Simulation summary

With r²SCAN+SOC, we obtain for free holes in scandium indium sulfide ScInS2 (R3m, #160) (remark: The undoped crystal's own electrons and holes change the coefficient by 10 μV/K or more up to 10¹⁸ per cm³ at 600 K and up to 10¹⁹ at 900 K, and the second set's often at heavier doping and lower temperature too. Those values hang on the gap, and on giving electrons and holes the same relaxation time. r2SCAN usually makes a gap too narrow. HSE06 gives these bands a gap of 0.88 eV) a Seebeck coefficient at 300 K (doping 1e+18 per cm³) of 388 μV/K, a Seebeck coefficient at 300 K (doping 1e+19 per cm³) of 199 μV/K and a Seebeck coefficient at 300 K (doping 1e+20 per cm³) of 60 μV/K.